Calculations on an α-In2Se3-type monolayer of Al2Se3 (in a form that is polar, but stacked as AbBaC, on the polar form's lattice) with DFT-PBEsol (remark: not checked against measurements) yield a total energy referenced to the polar state of 2.28 meV per 5-atom cell.